Calculated properties

Task: estimate the r2SCAN result for CeYCo6B4 (P6/mmm).
Answer: density of states within about 0.4 eV of the Fermi energy 0.525 states/eV per atom

Q: What does r2SCAN give for C2Ge3Si7 (Cm)?
A: The density of states within about 0.4 eV of the Fermi energy is 0.126 states/eV per atom.

Q: What does vdW-DF2 give for KIr4O8 (I4/m) (uniaxial strain ε = -1% along [001]) (remark: doubtful: the average over energy may be far from the value at the Fermi level itself, and can even change the other way)?
A: The density of states within about 0.4 eV of the Fermi energy is 0.543 states/eV per atom.

Task: estimate the TPSS result for Ni8GeSi7 (Pm) (+2% equibiaxial strain in (100)).
Answer: density of states within about 0.4 eV of the Fermi energy 0.267 states/eV per atom